{"formula": "clean rhodium (111) surface", "case": "ordered monolayer of the thiol C11H24OS (R-SH → RS* + ½ H2, R = 11-hydroxyundecyl), grafting density 5.36 molecules/nm², 1 per simulation cell", "xc": "BEEF-vdW on rev-vdW-DF2 geometries", "remark": "this kind of calculation missed its lab check; such changes were mostly too negative", "work-function modification Δϕ due to the coating [eV]": -2.03}
{"formula": "AlH2Br at Al-terminated ZrAl3(110) (D0₂₃ phase)", "xc": "rev-vdW-DF2", "remark": "this method missed its lab check on binding energies", "adsorption free energy in the harmonic approximation at 200 °C and 10 Pa [eV]": -0.89, "adsorption free energy in the harmonic approximation at 300 °C and 10 Pa [eV]": -0.62, "adsorption free energy in the harmonic approximation at 400 °C and 10 Pa [eV]": -0.36}
{"formula": "Hf/Cu(111) (single adatom, B step, triangular microfacet)", "xc": "r2SCAN+rVV10", "remark": "the adatom is metastable, as it's lower once it enters or rearranges the surface", "energy change for attachment to the step from the lower terrace, relative to the terrace site [eV]": -1.185}
{"formula": "otherwise clean Ge(001)-2×1 with an in-plane strain of −3.0%", "case": "reaction PH2* → PH* + H* (decomposition of an adsorbed fragment; the group's H moves to a surface Ge atom that is two bonds from its site, and its P atom bonds to a surface Ge atom that is two bonds from its site) at the two atoms of one dimer (Ge-PH2 and Ge-H), 2.41 nm² surface cell", "xc": "r2SCAN+rVV10", "d_H-Ge (new bond, final state) [angstrom]": 1.54, "d_P-Ge (new bond, final state) [angstrom]": 2.44}
{"formula": "SiC", "sg": "F-43m", "case": "As on Si's site at the Si core of the 90° Shockley partial, Burgers vector 1/6⟨112⟩, line along ⟨110⟩, glide plane (111), core structure: glide set, with the double-period reconstruction, one defect per 12.3 Å of line", "xc": "r2SCAN meta-GGA", "nearest-neighbor distance of As in bulk, q = +1 [angstrom]": 1.93, "Löwdin partial charge of As in the bulk for the +1 charge state [e]": 1.17}
{"formula": "β-Si3N4(0001) surface terminated with 6.0 NH2 and 6.0 NH per nm²", "case": "gain peak (mostly the N-H stretch of hydrogen-bonded NH2 bonded to Hf and Si) in the infrared difference spectrum (after less before, reacting groups only, field normal to the surface, 20 cm-1 line width) of the step N-H* + HfBr4 → N-HfBr3* + HBr, cell area 1.5 nm²", "xc": "r2SCAN+rVV10", "remark": "not checked against measurements; the product may have lower forms", "infrared intensity per cell of a single line as high as the gain peak [km/mol]": 13}
{"formula": "C in a subsurface interstitial site below the mixed Si–Ti terminated (131) face of C54-phase TiSi2", "case": "axes a < b < c, 1.4 C atoms/nm², most stable site at most 2.15 Å below the surface", "xc": "RPBE on rescaled rev-vdW-DF2 geometries", "remark": "the same calculation in rev-vdW-DF2 missed its lab check on pure metals; a host atom moved far off its site", "C incorporation energy referenced to gaseous CH4 minus 2 H2 (negative means exothermic) [eV]": 2.43, "E_rel with respect to C_ads [eV]": 0.38}
{"formula": "gas-phase dissociation Y(iPr-fmd)3 → Y(iPr-fmd)2 + iPr-fmd", "case": "iPr-fmd: N,N'-diisopropylformamidinato", "xc": "B2GP-PLYP-D3(BJ)//ωB97X-D3(BJ)", "remark": "not checked against measurements", "bond dissociation energy at 0 K [eV]": 5.54}
{"formula": "clean tungsten (110) surface", "case": "ordered monolayer of the carboxylic acid C12H25NO2 (R-COOH → RCOO* + ½ H2, R = 11-aminoundecyl), grafting density 3.54 molecules/nm², 1 per simulation cell", "xc": "rev-vdW-DF2", "remark": "not checked against measurements", "substrate work function before coating [eV]": 5.07}
{"formula": "Si(100)-(2×1), with one H on each dimer atom", "case": "etch step (*Si)2(*SiH)SiBr + Br2(g) → (*Si)2SiBr2 + *SiHBr (Br2 breaking the Si-Si dimer bond), 1.18 nm² cell", "xc": "r2SCAN+rVV10", "remark": "its k-points omit Γ, so the gap may be too wide", "position of the slab's highest filled level prior to reaction, with the vacuum level set to zero [eV]": -5.46, "slab LUMO energy vs. vacuum before the reaction step [eV]": -3.78}
{"formula": "the aqueous cleavage of the Sn-O bond of Sn(CH3)(OH)2-OSn(OH)2CH3 (a cluster model of a tin-oxo resist) by NH3", "case": "3 further explicit waters, etchant at 1 mol/L, a path on which the metal first binds the new group", "xc": "r2SCAN-D4/SMD//B3LYP-D4", "remark": "this method missed its lab check; the metal has fewer neighbors than in many solids, so may react far more easily than its film; the metal may hold too few waters; ωB97M-V's barriers on metals are below measured ones; forms with a further bridge, which can be much lower, were left out", "free energy of activation ΔG_act (25 °C, max. rise from reactants or any prior minimum) [kJ mol⁻¹]": 28.1, "common logarithm of the transition-state theory (TST) rate per bond per second in 1 molar etchant at 25 °C": 7.9}
{"formula": "amorphous In-Zn-O with In:Zn = 1:5", "case": "O atom (bonded to 3 In and 1 Zn; 3.39 Å from the defect) at an O vacancy (charge 0; the missing O was bonded to 1 In and 3 Zn; nearest metals In at 2.1 Å, Zn at 2.2 Å, Zn at 2.5 Å, Zn at 2.7 Å and Zn at 3.1 Å)", "xc": "LAK on r2SCAN geometries", "remark": "such values missed their lab check; a learned potential made the glass; it may ionize in a larger cell; the sign means little, as η is near 1", "¹⁷O quadrupolar coupling constant C_Q [MHz]": 2.26}
{"formula": "wurtzite beryllia", "case": "Ta replacing Be", "xc": "r2SCAN meta-GGA", "remark": "the spin is unsure", "number of unpaired electrons (q = -2)": 1}
{"formula": "interstitial Y in phosphosilicate glass, one P to every eight Si", "case": "electron chemical potential at midgap", "xc": "HSE06 on r2SCAN geometries", "remark": "not checked against measurements; the glass is a bond-switching model", "energetically favored charge state [e]": 1}
{"formula": "tetragonal (P4mm) PbZr0.5Ti0.5O3(001) sandwiched between short-circuited Rh(001) electrodes", "case": "16 cation planes thick, ending in (Zr,Ti)O2 below and PbO above, ordered alloy, fcc Rh strained to fit the film, single domain, at the bottom electrode", "xc": "r2SCAN+rVV10", "remark": "this method missed its lab check; the electrode is strained by up to 6.0%; an interface reacted; includes any change in the interface's bonding", "ferroelectric modulation of the electron barrier height (polarisation away from minus towards the electrode) [eV]": 0.75, "eff. screening length [angstrom]": 0.040}
{"formula": "rhombohedral LAO", "sg": "R-3c", "case": "N–Mg defect pair (N_{O}–Mg_{Al}), charge +4, C1 symmetry, local vibrational mode: the 3rd highest of 4 found about its light atoms, mostly of atoms other than the defect's N and Mg", "xc": "RPBE at r2SCAN's lattice", "remark": "its lab check passed, but had no case like this", "harmonic wavenumber ν̃ [1/cm]": 787}
{"formula": "amorphous In-Ga-Zn oxide (In:Ga:Zn = 3:1:2)", "case": "Zn atom (bonded to 5 O and 1 H; to 6 O without the defect; 1.98 Å from the defect) at interstitial H (charge -1; as H on metal; nearest metals In at 1.8 Å, Zn at 2.0 Å, Ga at 2.7 Å, In at 2.8 Å and Zn at 2.9 Å)", "xc": "LAK on r2SCAN geometries", "remark": "such values missed their lab check; a learned potential made the glass; usually not the lowest form at this charge; includes a lasting rearrangement of the glass", "electric quadrupole interaction constant C_Q(⁶⁷Zn) [MHz]": 15.2}
{"formula": "missing O atom with F added, near the boundary of amorphous Hf0.5Zr0.5O2 on amorphous SiO2", "case": "1.2 angstroms inside the Hf0.5Zr0.5O2 (amorphous) from interface 1", "xc": "HSE06 hybrid DFT", "remark": "one site in one model; not checked against measurements", "F binding energy at fixed charge state q = +1 (free-atom reference, positive = bound) [eV]": 6.75, "E_bind of F (isolated-atom reference, positive = stable against loss of the atom), EF at the amorphous Hf0.5Zr0.5O2 CBM [eV]": 5.20}
{"formula": "reaction Ti(CH3)2Cp2(g) + 1/2 Si2H6(g) → TiSi(s) + 16/7 CpH(g) + 3/2 H2(g) + 4/7 CH4(g)", "xc": "CCSD(T) with measured sublimation enthalpies and rev-vdW-DF2's formation energy of the solid", "enthalpy of reaction at 298 K [eV]": 0.41}
{"formula": "amorphous Ga-Zn-O with Ga:Zn = 1:2", "case": "Zn atom (bonded to 4 O at 1.94 to 2.02 Å), pristine, quenched model 4", "xc": "r2SCAN meta-GGA", "remark": "such values missed their lab check; a learned potential made the glass; the sign means little, as η is near 1", "electric quadrupole interaction constant C_Q(⁶⁷Zn) [MHz]": 15.4, "EFG asymmetry parameter η": 0.95}
{"formula": "gallium on the aluminum site near the interface of a-Al2O3 on a-InGa3Zn2O8", "case": "0.2 Å into the amorphous InGa3Zn2O8 from interface 1, at a site bonded to 5 O, Fermi level at the VBM of amorphous InGa3Zn2O8, against α-Ga and fcc Al", "xc": "r2SCAN meta-GGA", "remark": "one site in one model; not checked against measurements", "defect formation energy in charge state 0 [eV]": 3.04}
{"formula": "single titanium atom on the (0001) face of magnesium", "xc": "r2SCAN+rVV10", "minimum adatom–Mg distance at the TS of the lowest-barrier hop [angstrom]": 2.87, "adatom z coordinate at the saddle point of the easiest hop, with the clean surface's topmost atom at z = 0 [angstrom]": 2.06, "absolute value of the Hirshfeld-projected spin moment on the adatom, easiest-hop TS [μ_B]": 2.66}
{"formula": "6-fold site of α-AlF3(01-12)", "case": "reaction Al(NH2)2* + F* → Al vacancy + AlF(NH2)2(g) at a top Al atom (originally bonded to 6 F), 1.92 nm² surface cell", "xc": "RPBE//r2SCAN+rVV10", "remark": "not checked against measurements", "etch product desorption energy [eV]": 3.91}
{"formula": "reaction Ir(hfac)(CO)2* + H* → Ir(CO)2* + Hhfac* on Ir(100)", "case": "Hhfac: hexafluoroacetylacetone (enol), hfac: hexafluoroacetylacetonate", "xc": "optB88-vdW//rev-vdW-DF2", "remark": "this method puts whole depositions too far uphill", "reaction energy with each species adsorbed separately [eV]": -0.53}
{"formula": "α-cristobalite SiO2(101) with 4.9 single silanols per nm²", "case": "band of the O-H stretch of OH bonded to Si (one mode per cell) at the reacting site before the step O-MoOCl3* + H2O → O-MoOCl2(OH)* + HCl (earlier: MoOCl4 binds at O-H and loses Cl as HCl), 1.6 nm² cell", "xc": "r2SCAN+rVV10", "remark": "such values missed their lab check in r2SCAN+rVV10", "band position (harmonic approximation) [1/cm]": 3810, "fundamental frequency in the Morse oscillator model [1/cm]": 3624, "harmonic vibrational frequency upon H-to-D isotopic substitution [1/cm]": 2775}
{"formula": "Al(C2H5)3 adsorbate on the RhAl(110) slab with mixed Al–Rh termination and a pre-existing F adlayer of 9.9 atoms/nm²", "case": "surface cell area 1.01 nm²", "xc": "optB88-vdW//rev-vdW-DF2", "remark": "the same calculation in rev-vdW-DF2 missed its lab check on clean surfaces; the surface itself rearranges; the layer rearranges into a lower form than its reference; it may split as it lands; the layer has a lower arrangement that the search missed; the search may have missed a lower arrangement of the layer; may include a further rebuilding of the surface", "E_ads (negative if bound) [eV]": -2.42}
{"formula": "hexagonal lanthana", "sg": "P-3m1", "case": "O–Hf defect pair (O_{i}–Hf_{La}), charge -1, C3 but nearly C3v symmetry, local vibrational mode: the 3rd highest of 4, mostly of atoms other than the defect's O, 2-fold degenerate", "xc": "r2SCAN meta-GGA", "remark": "the structure may be metastable in r2SCAN; may lie within the host's longitudinal optical band", "fractional contribution to the kinetic energy of the mode from one oxygen atom located 2.99 Å from the defect oxygen": 0.21, "fractional contribution to the kinetic energy of the mode from one oxygen atom located 3.02 Å from the defect oxygen": 0.19, "fractional contribution to the kinetic energy of the mode from one oxygen atom located 2.98 Å from the defect oxygen": 0.18, "fraction of the mode's kinetic energy on a Hf atom 1.94 Å from the defect's O atom": 0.05, "fraction of the mode's kinetic energy on a nearby O atom": 0.05}
{"formula": "reaction SiH3CH3* → CH3* + SiH3* on Si-terminated PtSi(011) (axes b < a < c) precovered with 5.1 F per nm²", "case": "surface cell area 1.58 nm²", "xc": "rev-vdW-DF2", "remark": "not checked against measurements; it may split as it lands; the surface itself rearranges; the layer rearranges into a higher form than its reference, and a lower one may exist", "reaction energy with each species adsorbed separately [eV]": 0.08}
{"formula": "pristine Mo(110)", "case": "band of the Mo-C stretch of C bonded to three Mo and O (one mode per cell) at the reacting site after the step W(CO)6 → W(CO)5* + CO*, cell area 1.1 nm²", "xc": "DFT (PBEsol)", "remark": "the product may have lower forms", "average length of the stretching bonds [angstrom]": 2.142}
{"formula": "2H-WS2", "sg": "P63/mmc", "case": "Cr on W's site", "xc": "DD-RSH-CAM", "remark": "unreliable, as a larger cell changes the relaxation energy greatly; this method missed its lab check on levels", "Franck-Condon shift dFC for capture of a hole by a center of charge -1 [eV]": 0.11}
{"formula": "gaseous Zr(MeCp)(OMe)", "case": "name: methoxo(methylcyclopentadienyl)zirconium", "xc": "CCSD(T)//ωB97X-D3(BJ)", "remark": "not checked against measurements", "vertical ionization potential [eV]": 5.73, "ionization energy (adiabatic) [eV]": 5.68, "EA (vertical) [eV]": 0.19}
{"formula": "aqueous conversion of [Ba(C2H4NO2)(H2O)8]⁺ (capped square antiprismatic, singlet, ligand bound by 1 carboxyl O) to [Ba(C2H4NO2)(H2O)6]⁺ (capped trigonal prismatic, singlet, ligand bound by 1 carboxyl O)", "case": "balanced by liquid water; ligand, in any protonation state: glycinate", "xc": "PBE0-D3(BJ)/SMD//B3LYP-D4 with no outer waters", "remark": "not checked against measurements", "standard-state Gibbs free energy change (25 °C) [kJ mol⁻¹]": -10.6}